Ni2Si (Pnma), B trapped at a vacancy of Ni, the lowest of the inequivalent Ni sites, B next to 8 Ni, one Si atom moved from its own site to a site of Ni, including the vacancy's formation, B taken from B2H6 with release of H2, removed Ni referred to the pure element / r2SCAN+rVV10 on rescaled r2SCAN geometries (remark: not checked against measurements) / E_sol (no ZPE) 2.62 eV / E_sol incl. r2SCAN ZPE 2.25 eV
substitutional Br at the Mo site 4.6 Å below the Si-terminated (10-11) surface of hexagonal MoSi2, Br displaced from the lattice site after relaxation / RPBE on rescaled rev-vdW-DF2 geometries (remark: the same calculation in rev-vdW-DF2 missed its lab check on pure metals; a host atom moved far off its site) / energy to replace one molybdenum atom with bromine, referred to gaseous HBr less half a molecule of H2 and to solid molybdenum 6.59 eV
MgSiO3 with an amorphous structure, one H2O molecule, deepest energy well in a single cell, centered 2.45 Å from the closest atom of the undisturbed matrix, with a closest contact of 1.81 Å between H and O / r2SCAN on r2SCAN+rVV10 geometries (remark: not checked against measurements; a learned potential made the glass; bonds of the glass change; for the intact gas, which may also react with the glass) / insertion energy (from the gas phase, negative when bound) -1.34 eV
WSi2 (tungsten disilicide) (#139), vacancy-mediated Sb diffusion, substitutional on the Si site, paired with a Si vacancy, chemical potentials limited by the elemental phases or spontaneous vacancy formation, competing compounds neglected / r²SCAN (remark: this method missed its lab check; may not be converged with the cell's size; diffusion in real samples may be far faster) / diffusion activation energy at the equilibrium vacancy concentration under W-rich conditions 1.53 eV / diffusion activation energy at the equilibrium vacancy concentration under Si-rich conditions 1.99 eV
the reaction Al(EtCp)Cl2* → AlCl2* + (EtCp)* on Al-terminated NiAl(100) / RPBE//rev-vdW-DF2 (remark: an adsorbate's ring lies on the surface, and has nearly left its metal) / activation energy from the adsorbed reactant 0.02 eV
free-standing (0001) film of 4 cation layers cut from hexagonal (P-3m1) La2O3, hkl for a 3.9 × 3.9 × 6.1 Å cell, 2×2 in-plane cell, +3 HF per face per 53 Å² / r2SCAN+rVV10 (remark: not checked against measurements; the film left that phase as it relaxed, and what it became depends on the search; the phase may yet survive in DFT) / layer-resolved ECoN averaged over both slab faces, cation layer 1 from the surface 6.2 / layer-resolved ECoN averaged over both slab faces, cation layer 2 from the surface 6.4
gas-phase dissociative ionization e⁻ + BMe3(NMe3) → BMe2(NMe3)⁺ + CH3 + 2 e⁻ / CCSD(T)//ωB97X-D3(BJ) (remark: not checked against measurements) / thermodynamic threshold energy at 0 K 8.27 eV
AlH3* on Al-terminated Ni2Al3(10-11) / rev-vdW-DF2 / ZPE change on adsorption 0.09 eV / net atoms-in-molecules (AIM) charge of the adsorbate -1.37 e / ΔΦ_ads at an area of 1.21 nm² per adsorbate 0.19 eV / harmonic ν_max of the adsorbate 1353 1/cm
InGaZnO4 (R3m) with Sn on 25% of the Zn sites (3.1×10²¹ cm⁻³), crystal with Ga and Zn in separate layers, periodic array of neutral dopants, at the undoped r2SCAN lattice, site symmetry m, no spin-orbit coupling / r²SCAN (remark: not checked against measurements) / computed undoped host band gap 1.748 eV
hydroxylated wurtzite ZnO(10-10), with 3.0 terminal OH, 3.0 bridging OH and 3.0 H2O per nm², reaction O-H* + Si2Cl6 → O-Si(SiCl3)Cl2* + HCl (first ligand exchange; SiCl3 = trichlorosilyl), 1.34 nm² cell / transition-state theory on ωB97M-V//r2SCAN+rVV10 (remark: r2SCAN+rVV10 missed its lab check on barriers; a barrierless path may exist; a lower path may exist) / log₁₀ of the rate of crossing the barrier from the gas, per free site, in s⁻¹, at p = 1 Torr and T = 200 °C 3.5 / log₁₀ of the rate of crossing the barrier from the gas, per free site, in s⁻¹, at p = 1 Torr and T = 300 °C 2.9 / log₁₀ of the rate of crossing the barrier from the gas, per free site, in s⁻¹, at p = 1 Torr and T = 400 °C 2.6
amorphous InGaZnO_x (In/Ga/Zn molar ratio 3/2/1), O atom (bonded to 2 In and 1 Ga; 3.98 Å from the defect) at an O vacancy (charge +2; the missing O was bonded to 1 In, 2 Ga and 1 Zn; nearest metals Zn at 2.4 Å, Ga at 2.5 Å, In at 2.8 Å, Ga at 2.9 Å and Ga at 3.5 Å) / r²SCAN (remark: not checked against measurements; a learned potential made the glass; without the cell's charged background, about 0.2 eV higher per unit of positive charge; with the core hole its sign may differ) / O 1s binding energy shift in the initial-state approximation, relative to the O mean in the pristine film -0.40 eV / O 1s binding energy shift without final-state effects, relative to the same atom in the absence of the defect 0.24 eV
gaseous GaCl2(NC4H8), name: dichloro(pyrrolidino)gallium / CCSD(T)//ωB97X-D3(BJ) / vertical ionization energy 8.80 eV